DFT-PBE gives InGaNSb [Pmm2] (remark: without LO-TO splitting) a highest Γ-point phonon frequency of 506 cm-1.

LDA (VWN) predicts that In2Al2AsSb3 [Pmm2] (remark: doubtful: the gap is so narrow that the bands may be inverted) has an electron effective mass of 0.03 m0.

PBE+D3(BJ) predicts that Hg₃S₂Se [#5] has a calculated E_gap of 1.0 eV.

DFT-PBEsol predicts that CdAuSc₂Ge₂ [#25] has a theoretical density of 8.198 g cm⁻³, a mean nearest-neighbour distance of 2.691 Å, a unit-cell edge length a of 3.217 Å, a lattice constant b of 4.438 Å, a lattice parameter c of 7.728 Å and a mean bond length between the Cd site and its 3 nearest neighbours of 2.598 Å.

DFT-PBE predicts that NaZnHCl2 [Pmmm] has a distance from zinc to the furthest atom in its first coordination sphere of 1.726 Å.

DFT-PBEsol gives NiAgTlF₄ [#107] a magnetic moment of 0.3 Bohr magnetons per atom.

DFT-r2SCAN predicts that Y2TaNbO8 [P2] has a theoretical density of 6.542 g cm⁻³, a mean nearest-neighbour distance of 1.974 Å, a unit-cell edge length a of 5.115 Å, a lattice constant b of 5.447 Å, a lattice parameter c of 5.311 Å and a cell angle beta (conventional cell) of 96.14 degrees.

DFT (LDA) predicts that NaCl-type tungsten mononitride has a formation enthalpy of -0.1 eV per atom. In experiments on WN (phase not stated), the formation enthalpy is -24 kJ/mol.

PBE+D3 gives a two-dimensional structure of SiPH₆F a calculated minimum vertical band gap of 5.498 eV.

r²SCAN+rVV10 predicts that L12 Pd₃Sc has an elastic constant C44 of 93.49 GPa, a Poisson's ratio ν_H in the Hill approximation of 0.320, a polycrystalline longitudinal sound velocity of 5.167 km s⁻¹, a transverse sound velocity v_t of the polycrystalline aggregate of 2.659 km s⁻¹ and a Θ_D (elastic) of 354.8 K.

DFT-PBE predicts that AgMo [#51] (at the lattice parameters of MoIr) has a calculated E_gap of 0.0 eV.

PET-OMat-S (machine-learned potential) predicts that TiTaGeSi3 [C222] has a formation enthalpy of -0.5 eV per atom.

HSE06@PBE predicts that a two-dimensional structure of In₆Te₃SeS₂ (remark: doubtful) has an electron affinity of 3.9 eV.

GFN1-xTB (tight binding) predicts that In₄PAs₂Sb [#156] (P3m1 ordered phase, 10% dissimilar pairs) has a cell volume per atom of 29 A^3/atom.

DFT-PBEsol gives IrCo₃ [#123] an electronic density of states near the Fermi level (within about 0.2 eV) of 1.384 states/eV per atom, a Fermi-surface average of v_F of 2.922 10⁵ m/s, a spin polarization near E_F of -17.91 %, a largest local magnetic moment (spin contribution) of 1.653 μ_B, a polarization-averaged intraband plasma energy of 6.203 eV and an intraband plasma frequency ω_p (E ∥ ab) of 6.541 eV.

DFT-PBE gives Ti₃SiO₈ [#12] (+0.8% biaxial strain parallel to (001)) a direction-averaged hole mass m_h (harmonic mean) of 2.210 m0, a strain energy of 1.286 meV/atom and an average in-plane stress (σ_xx + σ_yy)/2 (tensile > 0) of 2.822 GPa.

rev-vdW-DF2 predicts that alpha-germanium monosulfide has an energy difference ΔE vs. the rock salt (B1) structure of -42.14 meV/atom.

DFT-PBEsol predicts that CaNi2P2 [I4/mmm] (+2.4% uniaxial strain along [001]) has a cell volume per atom of 14 A^3/atom.

DFT-PBE gives RuTiSr₂O₆ [#87] a cell volume per atom of 12 A^3/atom.

HSE06@PBE gives CdSnO₂ [#99] a calculated minimum vertical band gap of 1.490 eV.

DFT-r2SCAN gives skutterudite iridium triantimonide (+1.6% strain along the [111] axis, no transverse cell relaxation) a calculated minimum vertical band gap of 0.265 eV.

DFT-r2SCAN predicts that InLi [#221] (at the lattice parameters of LiPb) has a bulk elastic modulus of 18 GPa. Experiment gives unstrained InLi (NaTl type, Fd-3m) a bulk modulus of 39 GPa.

PET-OMAD-S (machine-learned potential) predicts that Mg₂GeZnS₄ [#99] (remark: without LO-TO splitting) has a highest Γ-point phonon frequency of 285 cm-1.

DFT-PBE predicts that Ni₂Pd₂SiGe₃ [#6] (+2.4% biaxial strain parallel to (001)) has a distance from germanium to the furthest atom in its first coordination sphere of 2.858 Å and a perpendicular strain ε_⊥ along the (001) normal of -2.788 %.